Computed values

## pristine monoclinic HfO2(001), C atom (bonded to 3 H and C; one of 2 alike) of intact adsorbed Ru(EtCp)2, coverage 0.95 × 10¹⁴ cm⁻²
r2SCAN ΔSCF on r2SCAN+rVV10 geometries results
remark: not checked against measurements; the surface is metastable, as it has a lower form; partly dissociated, with a bond stretched by over 18%; a bond of the surface opens
core-level C 1s binding-energy shift (relative to C bonded to 3 H and C in gaseous Ru(EtCp)2): -0.04 eV
initial-state part of the C 1s shift (relative to C bonded to 3 H and C in gaseous Ru(EtCp)2): 0.94 eV
final-state (screening) part of the C 1s shift (relative to C bonded to 3 H and C in gaseous Ru(EtCp)2): -0.98 eV